## Ag₂Al₂Sr [I4/mmm, tetragonal], (100)-oriented surface, film thickness 8.7 Å
HISS results
remark: doubtful
electronic density of states near the Fermi level (within about 0.2 eV): 0.456 states/eV per atom

## TiV₅W₆ [Immm, orthorhombic], (001)-oriented surface, film thickness 19.5 Å
r2SCAN results
electronic density of states near the Fermi level (within about 0.2 eV): 0.968 states/eV per atom

## S₄SbV [C2/m, monoclinic], free-standing 2D crystal, 2 monolayers
r2SCAN+rVV10 results
electronic density of states near the Fermi level (within about 0.2 eV): 0.313 states/eV per atom
spin polarization near EF: 78.44 %
max. atomic spin moment ms: 1.597 μ_B

## IrNb₂Si₂ [P4/mbm, tetragonal], (100)-oriented surface, film thickness 6.1 Å
r2SCAN results
electronic density of states near the Fermi level (within about 0.2 eV): 0.584 states/eV per atom

## Hf2Ti2Se5Te3 [Pm], sheet, 1 layer
r2SCAN+D3(BJ) results
electronic density of states near the Fermi level (within about 0.2 eV): 0.280 states/eV per atom

## Sb₂ZnZr₆ [P6̄2m, hexagonal]
r2SCAN results
electronic density of states near the Fermi level (within about 0.2 eV): 0.542 states/eV per atom

## AlSnS2 [R-3m], (11-20) surface, 5.2 Å film
PBEsol results
electronic density of states near the Fermi level (within about 0.2 eV): 0.401 states/eV per atom

## Au₂Sn [I4/mmm, tetragonal], (101)-oriented surface, film thickness 17.0 Å
SOGGA results
electronic density of states near the Fermi level (within about 0.2 eV): 0.320 states/eV per atom

## NbSi₂Zr₂ [P4/mbm, tetragonal]
r2SCAN+D3(BJ)-ATM results
electronic density of states near the Fermi level (within about 0.2 eV): 0.398 states/eV per atom

## Fe₂NbV [P4/mmm, tetragonal]
r2SCAN results
remark: doubtful
electronic density of states near the Fermi level (within about 0.2 eV): 0.723 states/eV per atom
Fermi velocity averaged over the Fermi surface: 3.409 10⁵ m/s
spin polarization near EF: -18.09 %
max. atomic spin moment ms: 1.460 μ_B

## BaP₂Pd₂Sr [P3̄m1, trigonal], (112̄0)-oriented surface, film thickness 8.3 Å
PBEsol results
electronic density of states near the Fermi level (within about 0.2 eV): 0.746 states/eV per atom

## GeIr₂LaSi [I4mm, tetragonal], (100)-oriented surface, film thickness 8.3 Å
HISS results
electronic density of states near the Fermi level (within about 0.2 eV): 0.248 states/eV per atom